Computed values

Calculations on Zr₂CuRh (#65) (superlattice with a 2 + 2 repeat) with PBEsol yield a mean distance from Cu to its 13 nearest neighbours of 2.948 Å.